First-principles data

compound, space group, theory, average Bader volume of Cs [Å³], average Bader volume of K [Å³], average Bader volume of Sb [Å³], average Bader volume of As [Å³]
hexagonal Cs4K2SbAs, P-6m2, r²SCAN+rVV10, 44.1, 26.9, 69.7, 62.0